formula; space group; case; functional; strain-induced change in total energy [meV atom⁻¹]; average in-plane normal stress (+ tensile, − compressive) [GPa]
SiO₂; P6₂22; ε_biax = -0.75% in the (10-10) plane; PBE; 1.029; -1.540